Simulation summary

[HSE06 on r2SCAN+rVV10 geometries] Yb-substituted GaN in the rocksalt structure (Yb cation-site fraction 8.33%), relaxed lattice parameters and positions (zero stress), one Ga44Yb4N48 SQS, no configurational averaging (remark: not checked against measurements; 4f levels left out): highest filled level relative to the wurtzite phase's (aligned at the anions) = 0.37 eV, lowest empty level relative to the wurtzite phase's (aligned at the anions) = -1.01 eV
[HSE06 on r2SCAN+rVV10 geometries] layered hexagonal phase of Al0.75Sc0.25N with a lutetium cation fraction of 8.33%, constrained to stay flat, relaxed lattice parameters and positions (zero stress), one Al32Sc12Lu4N48 SQS, no configurational averaging (remark: not checked against measurements): highest filled level relative to the wurtzite phase's (aligned at the anions) = 1.32 eV, lowest empty level relative to the wurtzite phase's (aligned at the anions) = -0.53 eV
[HSE06 on r2SCAN+rVV10 geometries] rock-salt AlN co-doped with 8.33 at.% Zn and 4.17 at.% V (cation basis), relaxed lattice parameters and positions (zero stress), one Al42Zn4V2N48 SQS, no configurational averaging (remark: not checked against measurements): highest filled level relative to the wurtzite phase's (aligned at the anions) = 0.79 eV, lowest empty level relative to the wurtzite phase's (aligned at the anions) = -0.67 eV
[HSE06 on r2SCAN+rVV10 geometries] rock-salt GaN co-doped with 4.17 at.% Ca and 4.17 at.% Si (cation basis), relaxed lattice parameters and positions (zero stress), one Ga44Ca2Si2N48 SQS, no configurational averaging (remark: not checked against measurements): highest filled level relative to the wurtzite phase's (aligned at the anions) = 0.16 eV, lowest empty level relative to the wurtzite phase's (aligned at the anions) = -1.25 eV
[HSE06 on r2SCAN+rVV10 geometries] ZB Al0.75Sc0.25N containing 16.7% indium (cation basis), relaxed lattice parameters and positions (zero stress), one Al28Sc12In8N48 SQS, no configurational averaging (remark: not checked against measurements): highest filled level relative to the wurtzite phase's (aligned at the anions) = -0.12 eV, lowest empty level relative to the wurtzite phase's (aligned at the anions) = -0.22 eV
[HSE06 on r2SCAN+rVV10 geometries] layered hexagonal phase of GaN with an antimony cation fraction of 8.33%, constrained to stay flat, relaxed lattice parameters and positions (zero stress), one Ga44Sb4N48 SQS, no configurational averaging (remark: not checked against measurements): highest filled level relative to the wurtzite phase's (aligned at the anions) = 0.13 eV, lowest empty level relative to the wurtzite phase's (aligned at the anions) = 0.03 eV
[HSE06 on r2SCAN+rVV10 geometries] h-AlN (layers fixed flat) with 8.33% In on the cation sublattice in fully substituted c-axis columns, relaxed lattice, Al44In4N48 simulation cell (remark: not checked against measurements): highest filled level relative to the wurtzite phase's (aligned at the anions) = 1.24 eV, lowest empty level relative to the wurtzite phase's (aligned at the anions) = 0.34 eV
[HSE06 on r2SCAN+rVV10 geometries] layered hexagonal (held flat) Al0.67Sc0.33N with Y on 2.08% of the cation sites, stress-free, one quasi-random Al31Sc16YN48 cell (remark: not checked against measurements): highest filled level relative to the wurtzite phase's (aligned at the anions) = 1.29 eV, lowest empty level relative to the wurtzite phase's (aligned at the anions) = -0.68 eV
[HSE06 on r2SCAN+rVV10 geometries] Ca-Si co-doped h-BN-like GaN (16.7% Ca, 16.7% Si of cation sites), constrained to be planar, relaxed lattice parameters and positions (zero stress), one Ga32Ca8Si8N48 SQS, no configurational averaging (remark: not checked against measurements): highest filled level relative to the wurtzite phase's (aligned at the anions) = 0.23 eV, lowest empty level relative to the wurtzite phase's (aligned at the anions) = -0.23 eV
[HSE06 on r2SCAN+rVV10 geometries] Ca-Si co-doped h-BN-like Al0.67Sc0.33N (4.17% Ca, 4.17% Si of cation sites), constrained to be planar, relaxed lattice parameters and positions (zero stress), one Al28Sc16Si2Ca2N48 SQS, no configurational averaging (remark: not checked against measurements): highest filled level relative to the wurtzite phase's (aligned at the anions) = 0.94 eV, lowest empty level relative to the wurtzite phase's (aligned at the anions) = -0.46 eV
[HSE06 on r2SCAN+rVV10 geometries] h-GaN (layers fixed flat) with 50% Sc on the cation sublattice in fully substituted c-axis columns, relaxed lattice, Ga24Sc24N48 simulation cell (remark: not checked against measurements): highest filled level relative to the wurtzite phase's (aligned at the anions) = 1.00 eV, lowest empty level relative to the wurtzite phase's (aligned at the anions) = -0.45 eV
[HSE06 on r2SCAN+rVV10 geometries] rock salt Al0.75Sc0.25N with Gd on 8.33% of the cation sites, stress-free, one quasi-random Al32Sc12Gd4N48 cell (remark: not checked against measurements; 4f levels left out): highest filled level relative to the wurtzite phase's (aligned at the anions) = 1.03 eV, lowest empty level relative to the wurtzite phase's (aligned at the anions) = -1.18 eV
[HSE06 on r2SCAN+rVV10 geometries] cubic zinc-blende GaN with 16.7% of the cations substituted by Ca and 16.7% by Ti, relaxed lattice parameters and positions (zero stress), one Ga32Ca8Ti8N48 SQS, no configurational averaging (remark: not checked against measurements): highest filled level relative to the wurtzite phase's (aligned at the anions) = -0.13 eV, lowest empty level relative to the wurtzite phase's (aligned at the anions) = 0.01 eV
[HSE06 on r2SCAN+rVV10 geometries] layered hexagonal GaN (layers constrained to be planar) with 41.7% of the cations replaced by Sc atoms that fill adjacent basal planes one after another, relaxed lattice, Ga28Sc20N48 simulation cell (remark: not checked against measurements): highest filled level relative to the wurtzite phase's (aligned at the anions) = 0.65 eV, lowest empty level relative to the wurtzite phase's (aligned at the anions) = 0.04 eV
[HSE06 on r2SCAN+rVV10 geometries] cubic zinc-blende GaN with 16.7% of the cations substituted by Ca and 16.7% by Hf, relaxed lattice parameters and positions (zero stress), one Ga32Ca8Hf8N48 SQS, no configurational averaging (remark: not checked against measurements): highest filled level relative to the wurtzite phase's (aligned at the anions) = -0.22 eV, lowest empty level relative to the wurtzite phase's (aligned at the anions) = -0.09 eV
[HSE06 on r2SCAN+rVV10 geometries] Al0.75Sc0.25N:Mg (rock salt, 6.25 cation% Mg, 2.08% of N sites vacant for charge compensation), relaxed lattice parameters and positions (zero stress), one Al33Sc12Mg3N47 SQS, no configurational averaging (remark: not checked against measurements): highest filled level relative to the wurtzite phase's (aligned at the anions) = 0.78 eV, lowest empty level relative to the wurtzite phase's (aligned at the anions) = 0.24 eV
[HSE06 on r2SCAN+rVV10 geometries] zinc blende Al0.75Sc0.25N with Gd on 12.5% of the cation sites, stress-free, one quasi-random Al30Sc12Gd6N48 cell (remark: not checked against measurements; 4f levels left out): highest filled level relative to the wurtzite phase's (aligned at the anions) = -0.08 eV, lowest empty level relative to the wurtzite phase's (aligned at the anions) = -0.66 eV
[HSE06 on r2SCAN+rVV10 geometries] layered hexagonal (held flat) Al0.67Sc0.33N with Ti on 12.5% of the cation sites and compensating vacancies on 4.17% of the cation sites, stress-free, one quasi-random Al24Sc16Ti6N48 cell (remark: not checked against measurements): highest filled level relative to the wurtzite phase's (aligned at the anions) = 0.55 eV, lowest empty level relative to the wurtzite phase's (aligned at the anions) = -0.46 eV
[HSE06 on r2SCAN+rVV10 geometries] ZB Al0.75Sc0.25N containing 8.33% gallium (cation basis), relaxed lattice parameters and positions (zero stress), one Al32Sc12Ga4N48 SQS, no configurational averaging (remark: not checked against measurements): highest filled level relative to the wurtzite phase's (aligned at the anions) = -0.17 eV, lowest empty level relative to the wurtzite phase's (aligned at the anions) = -0.81 eV
[HSE06 on r2SCAN+rVV10 geometries] Al0.75Sc0.25N:Zn (rock salt, 6.25 cation% Zn, 2.08% of N sites vacant for charge compensation), relaxed lattice parameters and positions (zero stress), one Al33Sc12Zn3N47 SQS, no configurational averaging (remark: not checked against measurements): highest filled level relative to the wurtzite phase's (aligned at the anions) = 0.97 eV, lowest empty level relative to the wurtzite phase's (aligned at the anions) = -0.05 eV
[HSE06 on r2SCAN+rVV10 geometries] layered hexagonal (held flat) GaN with Zn on 25% of the cation sites and Hf on 25% of the cation sites, stress-free, one quasi-random Ga24Zn12Hf12N48 cell (remark: not checked against measurements): highest filled level relative to the wurtzite phase's (aligned at the anions) = 0.40 eV, lowest empty level relative to the wurtzite phase's (aligned at the anions) = 0.04 eV